Calculated properties

Q: What does r2SCANh give for nickel(II) orthosilicate (Ni2SiO4) (space group #227) (-1% uniaxial strain along [111])?
A: The net magnetization is 0.57 Bohr magnetons per atom.

Task: estimate the LDA result for zinc gallium aluminum oxide (Zn2Ga3AlO8) (space group #166) (+1.8% shear strain between [1-100] and [0001]).
Answer: average electron effective mass 0.27 m_e

Task: estimate the GGA-PBEsol result for CaBi2O6 (space group P-31m).
Answer: formation enthalpy -1.44 eV atom⁻¹

Q: What does SevenNet-0 (machine-learned potential) give for strontium cadmium hydride (Sr2CdH6) (space group #164) (on the lattice of Sr2MgH6)?
A: The bulk modulus B is 47 GPa.

Task: estimate the GGA-PBEsol result for IrRuZnGa (space group F-43m) (+2% biaxial strain in the (110) plane).
Answer: theoretical bandgap energy 0.00 eV

Task: estimate the MN12-SX result for K2SrPbGe2O7 (space group #143).
Answer: photon energy at which the absorption coefficient reaches 10 μm⁻¹ 4.784 eV, optical reflectivity at a wavelength of 589 nm 8.129 %, refractive index at 589 nm 1.798, extinction coefficient κ (λ = 589 nm) 0.000, refractive index at 193 nm 1.894 and extinction coefficient κ (λ = 193 nm) 0.622

Task: estimate the PBEsol+D3(BJ) result for AgIn (space group P4mm) (started as Cmm2) (remark: doubtful: it includes the strain energy of another functional's geometry).
Answer: formation enthalpy 0.04 eV atom⁻¹

Task: estimate the r2SCAN+D3(BJ)-ATM result for C16H20S2 (space group P-1) (at 1 GPa).
Answer: theoretical Eg (direct) 2.614 eV